[r2SCAN ΔSCF on r2SCAN+rVV10 geometries] α-cristobalite SiO2(101) with 4.9 single silanols per nm², C atom (in C5H13OSi; bonded to H, O and 2 C) of the adsorbed product of the step O-SiMe2(NMe2)* + iPrOH → O-SiMe2(OiPr)* + HNMe2 (earlier: SiMe2(NMe2)2 binds at O-H and loses NMe2 as HNMe2), coverage 0.61 per nm² (remark: not checked against measurements; the product may have lower forms): core-level C 1s binding-energy shift (relative to C bonded to H, O and 2 C in gaseous iPrOH) = 0.36 eV, initial-state part of the C 1s shift (relative to C bonded to H, O and 2 C in gaseous iPrOH) = 1.24 eV, final-state (screening) part of the C 1s shift (relative to C bonded to H, O and 2 C in gaseous iPrOH) = -0.88 eV
[r2SCAN ΔSCF on r2SCAN+rVV10 geometries] a-HfO2 with OH coverage of 6.7 nm⁻², C atom (bonded to 2 H, C and Al; one of 3 alike) of intact adsorbed AlEt3, coverage = 0.84/nm2 (remark: not checked against measurements; one small patch, and a learned potential made the glass): XPS chemical shift of C 1s with respect to C bound to 2 H, C and Al in gaseous triethylaluminium = -1.91 eV, initial-state part of the C 1s shift (relative to C bonded to 2 H, C and Al in gaseous AlEt3) = -1.00 eV, final-state (screening) part of the C 1s shift (relative to C bonded to 2 H, C and Al in gaseous AlEt3) = -0.91 eV